Computed values

PBEsol predicts that a neutral Ag-on-In antisite (Ag_{In}) (next to 9 Ag and 3 In) in triclinic Ag5In4 (P-1) (supercell of 36 atoms) has a density of states N(E) averaged over approximately EF ± 0.4 eV of 0.323 states/eV per atom.
LDA gives a Rh dopant on an In site (Rh_{In}) in cubic AuIn2 (Fm-3m) (1 out of 16) (remark: doubtful) a density of states N(E) averaged over approximately EF ± 0.4 eV of 0.417 states/eV per atom.
AM05 gives NbWGeSi3 (P4mm) a density of states N(E) averaged over approximately EF ± 0.4 eV of 0.256 states/eV per atom.
r2SCAN+SOC gives a Mg dopant on a Ti site (Mg_{Ti}) (site 2 of 4) in monoclinic C3NbTi5 (C2/m) (1 out of 20) a density of states N(E) averaged over approximately EF ± 0.4 eV of 0.589 states/eV per atom.
HSE06 gives the neutral C vacancy (V_{C}) (site 3 of 3) in rhombohedral Al2C3Nb2Ti3 (R3m) (supercell of 40 atoms) a density of states N(E) averaged over approximately EF ± 0.4 eV of 0.325 states/eV per atom.
vdW-DF-C09 gives rhombohedral AlSc4Zn3 (R-3m) a density of states N(E) averaged over approximately EF ± 0.4 eV of 0.752 states/eV per atom.
PBEsol gives a neutral Ga-on-Eu antisite (Ga_{Eu}) in tetragonal EuGa4 (I4/mmm) (supercell of 25 atoms) (remark: doubtful) a density of states N(E) averaged over approximately EF ± 0.4 eV of 0.804 states/eV per atom.
PBEsol gives an Al dopant on a Sn site (Al_{Sn}) in a sheet of S2Se2SnZr (biaxial strain ε∥ = -0.5%, Al doping level 25%) a density of states N(E) averaged over approximately EF ± 0.4 eV of 0.322 states/eV per atom.
r2SCAN predicts that tetragonal Ag8Pt (I4/mmm) has a density of states N(E) averaged over approximately EF ± 0.4 eV of 0.248 states/eV per atom.
HSE06+D3(BJ) predicts that Bi substituting for Sc in ScHCl (R-3m) (1 in 8) has a density of states N(E) averaged over approximately EF ± 0.4 eV of 0.059 states/eV per atom.
SOGGA gives the neutral Zn vacancy (V_{Zn}) in tetragonal La2Pd5Zn2 (P4/mmm) (supercell of 36 atoms) a density of states N(E) averaged over approximately EF ± 0.4 eV of 0.444 states/eV per atom.
r2SCAN gives a B dopant on a N site (B_{N}) (site 1 of 5) in trigonal CCr3N5Ti3 (P3m1) (1 out of 20) (remark: not the ground state) a density of states N(E) averaged over approximately EF ± 0.4 eV of 0.355 states/eV per atom, a spin polarisation in the vicinity of the Fermi level of 38.07 % and a largest single-site spin moment (m_max) of 2.598 μB.
MS-B86bl gives a neutral Sr vacancy (16-fold site) in Sr3Au9Ag2 (C2/m) (28-atom cell) a density of states N(E) averaged over approximately EF ± 0.4 eV of 0.301 states/eV per atom.
PBEsol gives an In dopant on a Sn site (In_{Sn}) in orthorhombic Gd3OSn (C222) (1 out of 6) a density of states N(E) averaged over approximately EF ± 0.4 eV of 1.344 states/eV per atom, a cell spin magnetic moment of 0.091 μB, a largest single-site spin moment (m_max) of 6.913 μB and a spin polarisation in the vicinity of the Fermi level of -0.19 %.
r2SCAN+SOC predicts that a Sb dopant on a Sn site (Sb_{Sn}) (10-fold site) in trigonal Au3In3PdSn2 (P3m1) (1 out of 8) has a density of states N(E) averaged over approximately EF ± 0.4 eV of 0.350 states/eV per atom.
r2SCAN predicts that an Al dopant on a Ni site (Al_{Ni}) in orthorhombic Mn3Ni (Fmmm) (1 out of 8) (remark: doubtful) has a density of states N(E) averaged over approximately EF ± 0.4 eV of 0.624 states/eV per atom, a spin polarisation in the vicinity of the Fermi level of -29.91 %, a cell spin magnetic moment of 62.29 μB and a largest single-site spin moment (m_max) of 3.781 μB.